Simulation summary

OsTe2 (Pnnm) was studied in DFT (r2SCAN), where its volumetric mass density equals 10.61 g/cm³, its energy relative to competing phases equals -146 meV per atom and its E_coh per atom equals 4.37 eV atom⁻¹.